First-principles data

Compound  Symmetry  Case  Theory  Remark  Result
Ca1 O4 Te1  P2/c  on the lattice of CaWO4  r²SCAN  -  avg. NN distance rNN 1.953 Å; mean distance between the tellurium site and the 6 closest atoms 1.946 Å
GaB2P2Sb  P3m1  at 10 GPa  AK13  -  theoretical band-gap energy 0.65 eV
S3 Sc2  Fddd  -  PET-OMAD-S (machine-learned potential)  -  volume 20.5 A^3/atom
La1 Nb1 O8 Si2  I-4  -  vdW-DF-C09  -  theoretical Eg^dir 2.360 eV
HfTaCu  P4/nmm  -  vdW-DF2  -  density of states N(E) averaged over approximately EF ± 0.2 eV 1.251 states/eV per atom
Hf2 Se4 Te2 W1  P3m1  -  rVV10  without LO-TO splitting  top zone-centre optical mode 221 1/cm
Hf1 Sn1 V1  I4/mmm  -  PBEsol+DMFT  -  largest long-lived d-shell local moment in the paramagnetic state 0.366 μB; maximum equal-time d-shell moment 1.957 μB; quasiparticle mass renormalization 1.306
Ge1 Si5 Sn2  P-42m  +3% uniaxial strain along [110]  r²SCAN  -  theoretical Eg^dir 0.286 eV